Computed values

hybrid DFT (HSE06) gives the Ca_Al–Ca_Al complex in alpha-aluminum(III) oxide (No. 167) (charge -1, spin 1/2, about C1 symmetry, nucleus: Al with 6 O at 1.82 to 1.97 Å, 1.92 Å from the atom with the most spin) a ²⁷Al quadrupolar coupling constant of 3.75 MHz, a ηQ of 0.08, a net spin within the atom's Voronoi cell of -0.008 electrons, a site-projected net spin of s character (PAW sphere) of -0.002 electrons, a site-projected net spin of p character (PAW sphere) of -0.004 electrons and a d-orbital spin population in the atom's PAW sphere of -0.002 electrons. PBEsol on HSE06 geometries predicts that the Se_N defect in wurtzite aluminium nitride (charge 0, spin 1/2, about Cs symmetry, nucleus: Al with 3 N at 1.88 to 1.89 Å, 1 Se at 2.36 Å and 2 Al at 2.62 to 2.64 Å, with the most spin) (remark: rough, as it's sensitive to the k-mesh) has a ²⁷Al quadrupolar coupling constant of 5.54 MHz. r2SCAN on HSE06 geometries gives the Al_Hf–Ti_Hf complex in o-hafnium(IV) oxide (No. 29) (charge 0, spin 1/2, about C1 symmetry, nucleus: Al with 6 O at 1.88 to 2.03 Å, part of the defect, 1.88 Å from the atom with the most spin) (remark: a lower, rearranged state exists; the electron may be partly the host's own) a ²⁷Al quadrupolar coupling constant of -5.41 MHz and a net spin within the atom's Voronoi cell of -0.009 electrons.